DFT results

Formula, System, Theory, Remark, Result
dangling bond on a Si atom bound to one other Si and two O atoms in the vicinity of the SiO2 interface on (110) Si0.75Ge0.25 pseudomorphic to Si, "1.4 Å deep in a-SiO2, measured from interface 1", hybrid DFT (HSE06), one site in one model; one charge is only metastable; this method missed its lab check, vertical level above valence band of Si0.75Ge0.25 (charge -1 to 0) 0.66 eV; relaxation energy after the vertical transition (charge -1 to 0) 0.57 eV; mass-weighted displacement ΔQ between the charge states (0/-1) 3.1 amu^½ Å
missing silicon atom near the interface of pseudomorphic Si0.75Ge0.25 on Si(001), "0.7 Å deep on the Si side of interface 1, 4 Si bonds at the site", hybrid DFT (HSE06), one site in one model; one charge is only metastable; a nearby site is lower; a lower state of another sort isn't counted; this method missed its lab check, vertical level above valence band of Si0.75Ge0.25 (charge +1 to 0) 0.08 eV; relaxation energy after the vertical transition (charge +1 to 0) 0.17 eV; mass-weighted displacement ΔQ between the charge states (+1/0) 5.7 amu^½ Å
"Si DB (back bonds: 2 Ge, 1 O) near the HfO2/SiO2/Si0.75Ge0.25(001) interface (Si0.75Ge0.25 pseudomorphic to Si)", "0.4 Å deep in Si0.75Ge0.25 from interface 4, the bottom (001) face of Si0.75Ge0.25 in contact with SiO2", hybrid DFT (HSE06), one site in one model; this method failed its lab check on Si and SiC, vertical level above valence band of Si0.75Ge0.25 (charge 0 to -1) 1.23 eV; relaxation energy after the vertical transition (charge 0 to -1) 0.54 eV; vertical level above valence band of Si0.75Ge0.25 (charge -1 to 0) 0.13 eV; relaxation energy after the vertical transition (charge -1 to 0) 0.56 eV; mass-weighted displacement ΔQ between the charge states (0/-1) 3.9 amu^½ Å